formula, space group, case, method, cleavage energy [J/m2]
VP2S6, R3, "atomically thin sheet, 1-layer slab", r2SCAN+rVV10, 0.28
Bi5SbS3Te6, Cm, "atomically thin sheet, 2-layer slab", r2SCAN+D3(BJ)+SOC, 0.32
CdAt2, R-3m, "atomically thin sheet, 4-layer slab", rVV10, 0.32
magnesium vanadium iodide MgVI4, P2/m, "atomically thin sheet, 2-layer slab", HSE06+D3, 0.15
AsP5, Cm, "atomically thin sheet, 3-layer slab", r2SCAN+D3(BJ), 0.45
tungsten molybdenum oxide WMo2O8, P-3m1, "atomically thin sheet, 1-layer slab", rev-vdW-DF2, 0.44
HfNbS2Te2, P2/m, "sheet, 1 layer", rVV10, 0.47
NbSnS4, C2/m, "sheet, 1 layer", rev-vdW-DF2, 0.36
ordered W0.25Mo0.75SeTe, Cm, "atomically thin sheet, 1-layer slab", rVV10, 0.49
Hf3PtS4Te4, P2/m, "atomically thin sheet, 2-layer slab", rVV10, 0.36
Ge2PtSe2Te2, C2/m, "atomically thin sheet, 2-layer slab", rVV10, 0.46
TaOI2, C2/m, "sheet, 1 layer", r2SCAN+D3(BJ), 0.26